First-principles data

the Bethe-Salpeter equation (on r²SCAN's bands, from HSE06's gap) run on orthorhombic Ge3I4Br2 (Fdd2), gap: HSE06 finished: optical gap (first bright exciton, based on the HSE06 fundamental gap) = 2.62 eV